r2SCAN run on Ba3Sc10Ru8 (No. 123) finished: formation energy = -0.4 eV per atom